{"compound": "pristine RuAl (110) facet", "system": "surface Ru atom (bonded to 6 Al and 4 Ru, and to 2 C of the adsorbate; 0.2 Å above the adsorbate-free surface's top heavy atom) beside intact adsorbed CoCp2, adsorbed at an areal density of 1.00/nm²", "method": "PBEsol ΔSCF on r2SCAN+rVV10 geometries", "remark": "its lab check passed, but had no case like this; partly dissociated, with a bond stretched by over 18%; may be in another magnetic state; at best metastable, as a reacted form is lower", "core-level Ru 3d5/2 binding-energy shift (relative to the substrate's own line) [eV]": 0.32}